Simulation summary

formula & space group & system & method & share of the lattice thermal conductivity that is tunnelling between modes at 300 K by the Boltzmann equation in r2SCAN, with one element's mass changed [%] & share of the heat-carrying phonons' scattering that is by four-phonon collisions at 300 K by the Boltzmann equation in r2SCAN, with one element's mass changed [%] & free path beyond which half of the heat is carried at 300 K by the Boltzmann equation in r2SCAN, with one element's mass changed [nm] & lattice thermal conductivity along a at 300 K by the Boltzmann equation in r2SCAN, with one element's mass changed [W/(m K)] & lattice thermal conductivity along b at 300 K by the Boltzmann equation in r2SCAN, with one element's mass changed [W/(m K)] & lattice thermal conductivity along c at 300 K by the Boltzmann equation in r2SCAN, with one element's mass changed [W/(m K)] \\
\hline
zircon-type LuVO$_4$ & #141 & temperature: 300, mass of: O, mass: 4.0 & Boltzmann equation in r²SCAN, with O's mass set to 4 & 2.77 & 5.9 & 69.9 & 12.01 & 12.01 & 15.40 \\
Sr$_2$Bi$_2$S$_5$ & #164 & temperature: 300, mass of: S, mass: 79.0 & Boltzmann equation in r²SCAN+rVV10, with S's mass set to 79 & 11.48 & 9.1 & 12.7 & 2.58 & 2.58 & 0.74 \\
Ca$_2$TiSnSi$_2$O$_{10}$ & #2 & temperature: 300, mass of: Ca, mass: 20.0 & Boltzmann equation in r²SCAN, with Ca's mass set to 20 & 21.00 & 21.0 & 14.8 & 2.84 & 3.31 & 2.53 \\
MgZnPtO4 & Imma & temperature: 300, mass of: Pt, mass: 24.3 & Boltzmann equation in r²SCAN, with Pt's mass set to 24.3 & 2.00 & 5.0 & 176.0 & 20.20 & 27.53 & 22.05 \\
BeGeAsP & Cc & temperature: 300, mass of: As, mass: 31.0 & Boltzmann equation in r²SCAN, with As's mass set to 31 & 0.13 & 5.2 & 385.0 & 49.75 & 52.13 & 51.26 \\
HgGa$_4$As$_4$Se & #8 & temperature: 300, grain: 20, mass of: Hg, mass: 69.7 & Boltzmann equation in r²SCAN, with Hg's mass set to 69.7 & 2.55 & 20.2 & 55.3 & 5.50 & 6.94 & 5.46 \\
Ag$_2$In$_2$TeS$_3$ & #5 & temperature: 300, mass of: In, mass: 69.7 & Boltzmann equation in r²SCAN, with In's mass set to 69.7 & 13.90 & 28.9 & 22.4 & 0.86 & 0.66 & 0.84 \\
Ga$_4$SnSb$_2$S & #121 & temperature: 300, mass of: S, mass: 127.6 & Boltzmann equation in r²SCAN+rVV10, with S's mass set to 127.6 & 1.15 & 11.9 & 236.2 & 11.79 & 11.79 & 10.02 \\